Computed values

Calculations on Mg<sub>4</sub>CuO<sub>5</sub> (I4/m) with r²SCAN yield a formation energy of -2.5 eV per atom.

With MACE-MPA-0 (machine-learned potential), we obtain for MnPtAgPb (F-43m) a volume of 19 Å³ per atom.

Calculations on LaZn<sub>2</sub> (P6/mmm) (at a pressure of 2 GPa) with PW91 yield a density of states within about 0.2 eV of the Fermi level of 0.757 states/eV per atom and a mean Fermi velocity of 4.329 10⁵ m/s.

Calculations on In3Sc2N5 (R-3m) with r2SCAN+rVV10 yield a mean electron effective mass of 0.19 electron masses.

Calculations on CaCdCo4O8 (F-43m) (+2% biaxial strain in the (001) plane) with HSE06 yield a theoretical smallest direct gap of 3.600 eV.

Calculations on Cd<sub>2</sub>SeTe (R-3m) (+2.4% uniaxial deformation along [0001]) with revPBE+D3(BJ) yield a theoretical band gap of 0.0 eV.

With vdW-DF-cx, we obtain for WTiS<sub>2</sub>Se<sub>2</sub> (P3m1) (at a pressure of 3 GPa) a volume of 18 Å³ per atom.

With MACE-MPA-0+D3(BJ) (machine-learned potential), we obtain for BiScSTe<sub>2</sub> (R3m) (remark: without LO-TO splitting) a highest zone-center phonon frequency of 227 cm⁻¹.